## Ca2Mg3Y (space group P4/mmm), Zn substituting for Mg (14-fold site), 1 in 12
vdW-DF-cx results
remark: doubtful: it includes the strain energy of another functional's geometry
substitution energy E_sub: -0.20 eV

## Ir2Ru3Cu3 (space group P-3m1, no. 164)
vdW-DF-cx results
theoretical bandgap: 0.00 eV

## Rh5Y4Mg (space group P4/mmm, no. 123), neutral Y vacancy (V_Y) (14-fold site), 40-atom cell, from the pure elements
PBEsol results
remark: doubtful
formation energy E_f: 4.09 eV

## cubic Laves phase Cr2Nb, substitutional Cu impurity at the Cr site (Cu_Cr), 1 in 16
r²SCAN results
length of lattice vector a: 6.912 Å
average distance from the dopant site to its 6 nearest neighbors: 2.505 Å
per-atom volume change ΔV/V0: -0.127 %

## AgCeGe (space group P63mc, no. 186)
PBEsol results
magnetization M: 0.32 μB per atom

## LaNiO3 (space group R-3c)
r²SCAN results
average DOS within approximately ±0.4 eV of the Fermi level: 0.116 states/eV per atom
spin polarisation near the Fermi level: 92.81 %
largest atomic spin magnetic moment: 1.006 μB

## PtRh2S4 (space group I41/amd), neutral Xe interstitial, 28-atom cell, from the pure elements
AM05 results
remark: doubtful: it includes the strain energy of another functional's geometry
formation energy E_f: 6.55 eV

## CoNi2Sn4 (space group C2/m), (110) surface, 3.8 Å film
WC results
remark: doubtful: it includes the strain energy of another functional's geometry
surface energy γ: 1.40 J/m^2

## ordered Mg0.4Cd0.4Zn0.2Te (space group I-4m2, no. 119)
SOGGA11-X results
theoretical largest spacing between adjacent energy levels near the Fermi level: 3.748 eV
theoretical electronic gap between occupied and empty levels: 3.748 eV

## SnNiCuAg (space group Ama2, no. 40)
SevenNet-l3i5 (machine-learned potential) results
atomic volume: 15.6 Å3/atom

## ZrSe (space group I41md)
SevenNet-0+D3(BJ) (machine-learned potential) results
atomic volume: 19.7 Å3/atom

## ordered In0.75Ga0.25N (space group P3m1, no. 156), substitutional Si impurity at the N site (Si_N) (site 2 of 4), 1 in 16
r²SCAN results
length of lattice vector a: 3.483 Å
lattice parameter c: 11.54 Å
average distance from the dopant site to its 4 nearest neighbors: 2.433 Å
per-atom volume change ΔV/V0: 3.852 %

## In2BNP2 (space group P3m1), neutral O interstitial, 24-atom cell
LDA results
average DOS within approximately ±0.4 eV of the Fermi level: 0.098 states/eV per atom

## dizirconium silicide (Zr2Si) (space group I4/mcm, no. 140), substitutional Cr impurity at the Zr site (Cr_Zr), 25% Cr
HSE06 results
average DOS within approximately ±0.4 eV of the Fermi level: 0.378 states/eV per atom
spin polarisation near the Fermi level: 22.70 %
net spin magnetization integrated over the cell: 1.965 μB
largest atomic spin magnetic moment: 3.696 μB

## ordered InP0.4As0.6 (space group Cm, no. 8), neutral In vacancy (V_In) (site 5 of 5), 30-atom cell
revTPSS results
remark: doubtful: the moment doesn't fit the electron count, so bands are partly filled on this k-mesh
net spin magnetization integrated over the cell: 0.767 μB
largest atomic spin magnetic moment: 0.251 μB

## Cr3Si-type SnMo3, substitutional Lu impurity at the Sn site (Lu_Sn), 1 in 8
r²SCAN results
length of lattice vector a: 5.106 Å
average distance from the dopant site to its 12 nearest neighbors: 2.881 Å
per-atom volume change ΔV/V0: 0.750 %

## FeLiO3(100) surface (space group Pnna, no. 52), 9.5 Å film
HSE06 results
remark: not the ground state
largest atomic spin magnetic moment: 2.579 μB

## FeSeS (space group P213, no. 198), neutral Se-on-S antisite defect (Se_S), 24-atom cell
r²SCAN results
theoretical largest spacing between adjacent energy levels near the Fermi level: 0.591 eV
theoretical electronic gap between occupied and empty levels: 0.591 eV

## Pd2Nb(010) surface (space group Immm, no. 71), 11.7 Å film
BLYP results
work function: 3.79 eV

## ordered Mg0.4Cd0.6Se0.2Te0.8 (space group R3m, no. 160)
HSE12 results
theoretical min. direct gap: 1.739 eV

## ErNaCs2F6 (space group I4/mmm, no. 139)
r²SCAN-L results
remark: not the ground state; doubtful: a reported test of magnetic order or of stability may not show what is said of it
theoretical largest spacing between adjacent energy levels near the Fermi level: 1.355 eV
theoretical electronic gap between occupied and empty levels: 0.371 eV

## CsCl-type InRh, substitutional Zr impurity at the In site (Zr_In), 12.5% Zr
PBEsol+DMFT results
maximum dynamically screened moment of a d shell in the paramagnetic state: 0.088 μB
maximum instantaneous local moment of a d shell: 1.153 μB

## PbS2 (space group Pnnm), (100) surface, 10.8 Å film
mTASK results
E_vac − E_CBM: 2.66 eV

## GaBaGeH(11-20) surface (space group P3m1, no. 156), 10.8 Å film
HSE06 results
E_vac − E_CBM: 2.85 eV

## Sc4Li2AlGa3 (space group Amm2)
PBEsol results
atomic volume: 19.0 Å3/atom

## Sn3As2S6 (space group P-3, no. 147)
MACE-MPA-0 (machine-learned potential) results
G_Hill: 10.16 GPa
VRH Young's modulus: 27.48 GPa
elastic stiffness c11: 40.97 GPa
elastic stiffness c12: 25.87 GPa
elastic stiffness c13: 24.64 GPa
elastic stiffness c33: 48.26 GPa

## Al3Ga4N7 (space group Cm, no. 8), neutral Ga vacancy (V_Ga) (site 4 of 4), 28-atom cell
r²SCAN results
net spin magnetization integrated over the cell: 3 μB
largest atomic spin magnetic moment: 0.588 μB

## CaRuPb2O6 (space group P21/c)
AM05 results
average DOS within approximately ±0.4 eV of the Fermi level: 0.425 states/eV per atom
spin polarisation near the Fermi level: 8.06 %
largest atomic spin magnetic moment: 0.836 μB

## SnY2N (space group R-3m, no. 166), neutral Sn vacancy (V_Sn), 28-atom cell
optPBE-vdW results
average DOS within approximately ±0.4 eV of the Fermi level: 0.421 states/eV per atom

## GeSi7C7Sn (space group Cm, no. 8), neutral Ge-on-Si antisite defect (Ge_Si) (site 5 of 7), 48-atom cell
r²SCAN results
average DOS within approximately ±0.4 eV of the Fermi level: 0.074 states/eV per atom

## Cu4Ag2Ni(11-20) surface (space group R3m, no. 160), 6.6 Å film
PBEsol results
magnetization M: 0.05 μB per atom

## ZnTi (space group P4/mmm, no. 123)
r²SCAN results
average DOS within approximately ±0.2 eV of the Fermi level: 0.982 states/eV per atom
average Fermi velocity: 3.139 10⁵ m/s